{"formula": "acetic acid adsorbed on GaN(0001), with H on three in four of the top Ga atoms", "case": "coverage 0.95 per nm², intact", "xc": "r²SCAN+rVV10", "remark": "the slab has an unscreened polarization field; at best metastable, as a reacted form is lower in r2SCAN+rVV10", "deformation energy of the substrate [eV]": 0.22, "E_def(adsorbate) [eV]": 0.17, "interaction energy between the deformed adsorbate and the deformed surface [eV]": -2.06, "change in nonlocal dispersion energy on adsorption [eV]": -0.27}
{"formula": "SiF4 adsorbed on the clean β-Ga2O3(010) surface", "case": "intact molecule, surface coverage 0.73 nm^-2", "xc": "r²SCAN+rVV10", "remark": "the surface is metastable, as it has a lower form; at best metastable, as a reacted form is lower in r2SCAN+rVV10", "deformation energy of the substrate [eV]": 0.90, "E_def(adsorbate) [eV]": 3.68, "interaction energy between the deformed adsorbate and the deformed surface [eV]": -6.84, "change in nonlocal dispersion energy on adsorption [eV]": -0.34, "adsorption-induced change in zero-point energy [eV]": 0.03, "highest harmonic ν̃ of the adsorbate [cm-1]": 858}
{"formula": "O2/a-HfO2, clean amorphous surface", "case": "intact molecule, surface coverage 0.84 nm^-2", "xc": "r²SCAN+rVV10", "remark": "one small patch, and a learned potential made the glass", "deformation energy of the substrate [eV]": 0.04, "E_def(adsorbate) [eV]": 0.00, "interaction energy between the deformed adsorbate and the deformed surface [eV]": -0.43, "change in nonlocal dispersion energy on adsorption [eV]": -0.13, "adsorption-induced change in zero-point energy [eV]": 0.03, "highest harmonic ν̃ of the adsorbate [cm-1]": 1577}
{"formula": "WF6 on GaAs(100)-(2×2) capped by As-S mixed dimers", "case": "intact molecule, surface coverage 0.78 nm^-2", "xc": "r²SCAN+rVV10", "remark": "the gap nearly closes, so it's sensitive to the cell and method", "deformation energy of the substrate [eV]": 0.00, "E_def(adsorbate) [eV]": 0.01, "interaction energy between the deformed adsorbate and the deformed surface [eV]": -0.45, "change in nonlocal dispersion energy on adsorption [eV]": -0.29}
{"formula": "pyridine adsorbed on α-quartz SiO2(0001) with 9.7 F per nm²", "case": "intact molecule, surface coverage 0.70 nm^-2", "xc": "r²SCAN+rVV10", "deformation energy of the substrate [eV]": 1.27, "E_def(adsorbate) [eV]": 0.03, "interaction energy between the deformed adsorbate and the deformed surface [eV]": -2.08, "change in nonlocal dispersion energy on adsorption [eV]": -0.30}
{"formula": "BCl3 on a fluorinated rutile GeO2(110) slab with 5.6 terminal and 5.6 bridging F per square nanometre", "case": "intact molecule, surface coverage 0.93 nm^-2", "xc": "r²SCAN+rVV10", "remark": "at best metastable, as a reacted form is lower in r2SCAN+rVV10", "deformation energy of the substrate [eV]": 0.00, "E_def(adsorbate) [eV]": 0.00, "interaction energy between the deformed adsorbate and the deformed surface [eV]": -0.37, "change in nonlocal dispersion energy on adsorption [eV]": -0.26, "adsorption-induced change in zero-point energy [eV]": 0.01, "highest harmonic ν̃ of the adsorbate [cm-1]": 957}
{"formula": "SiHCl3 on the clean bixbyite In2O3(111) surface", "case": "intact molecule, surface coverage 0.56 nm^-2", "xc": "r²SCAN+rVV10", "remark": "at best metastable, as a reacted form is lower in r2SCAN+rVV10", "deformation energy of the substrate [eV]": 0.54, "E_def(adsorbate) [eV]": 1.98, "interaction energy between the deformed adsorbate and the deformed surface [eV]": -3.91, "change in nonlocal dispersion energy on adsorption [eV]": -0.41, "adsorption-induced change in zero-point energy [eV]": 0.02, "highest harmonic ν̃ of the adsorbate [cm-1]": 2243}
{"formula": "SiMe4 adsorbed on Ge(100)-(2×1), with one OH and one H on each dimer, and every OH on the same side of the row", "case": "intact molecule, surface coverage 0.78 nm^-2", "xc": "r²SCAN+rVV10", "deformation energy of the substrate [eV]": 0.02, "E_def(adsorbate) [eV]": 0.01, "interaction energy between the deformed adsorbate and the deformed surface [eV]": -0.41, "change in nonlocal dispersion energy on adsorption [eV]": -0.26}
{"formula": "ZyALD (CpZr(NMe2)3) on clean Ta(110)", "case": "intact molecule, surface coverage 0.81 nm^-2", "xc": "r²SCAN+rVV10", "remark": "partly dissociated, with a bond stretched by over 18%; at best metastable, as a reacted form is lower in r2SCAN+rVV10", "deformation energy of the substrate [eV]": 1.17, "E_def(adsorbate) [eV]": 7.41, "interaction energy between the deformed adsorbate and the deformed surface [eV]": -13.26, "change in nonlocal dispersion energy on adsorption [eV]": -1.36}
{"formula": "HNMe2 adsorbed on bare tetragonal SrTiO3(001), TiO2-ended", "case": "intact molecule, surface coverage 0.83 nm^-2", "xc": "r²SCAN+rVV10", "remark": "the real surface's reconstruction is left out", "deformation energy of the substrate [eV]": 0.15, "E_def(adsorbate) [eV]": 0.03, "interaction energy between the deformed adsorbate and the deformed surface [eV]": -1.73, "change in nonlocal dispersion energy on adsorption [eV]": -0.27}
{"formula": "SiH(NMe2)3 adsorbed on hydroxylated wurtzite ZnO(0001), with 5.6 bridging OH per nm²", "case": "intact molecule, surface coverage 0.92 nm^-2", "xc": "r²SCAN+rVV10", "remark": "the slab has an unscreened polarization field; a bond of the surface opens", "deformation energy of the substrate [eV]": 1.97, "E_def(adsorbate) [eV]": 2.94, "interaction energy between the deformed adsorbate and the deformed surface [eV]": -6.67, "change in nonlocal dispersion energy on adsorption [eV]": -0.83}
{"formula": "CF3 adsorbate on Si(111) with a complete Si–H termination layer", "case": "intact molecule, surface coverage 0.87 nm^-2", "xc": "r²SCAN+rVV10", "remark": "at best metastable, as a reacted form is lower in r2SCAN+rVV10; a bond of the surface opens", "deformation energy of the substrate [eV]": 2.34, "E_def(adsorbate) [eV]": 0.23, "interaction energy between the deformed adsorbate and the deformed surface [eV]": -2.94, "change in nonlocal dispersion energy on adsorption [eV]": -0.14, "adsorption-induced change in zero-point energy [eV]": 0.04, "highest harmonic ν̃ of the adsorbate [cm-1]": 1128}